Simulation summary

amorphous In-Zn mixed oxide with a molar In-to-Zn ratio of 1:5, 9 O atoms (those within 4 Å of the defect) at an O vacancy (charge +2; the missing O was bonded to 1 In and 3 Zn; nearest metals Zn at 1.7 Å, Zn at 1.9 Å, Zn at 2.5 Å, In at 2.7 Å and Zn at 3.3 Å) by DFT (r2SCAN) (remark: not checked against measurements; a learned potential made the glass; includes a lasting rearrangement of the glass; without the cell's charged background, about 0.2 eV higher per unit of positive charge) -> average initial-state O 1s core-level binding energy shift relative to the same atoms in the defect-free structure 0.24 eV
amorphous InGaZnO4, 18 O atoms (those within 4 Å of the defect) at an O vacancy with one H 3.5 Å away (charge -1; as H on metal; the missing O was bonded to 3 In and 1 Zn; the metals nearest to the vacant site are Zn at 1.5 Å, Zn at 1.7 Å, Zn at 1.8 Å, Zn at 2.4 Å and Zn at 3.2 Å) by DFT (r2SCAN) (remark: not checked against measurements; a learned potential made the glass; metals trap two of the electrons, and in HSE06 such forms are almost never as stable as charge +1; includes a lasting rearrangement of the glass; without the cell's charged background, about 0.2 eV higher per unit of positive charge) -> average initial-state O 1s core-level binding energy shift relative to the same atoms in the defect-free structure -0.03 eV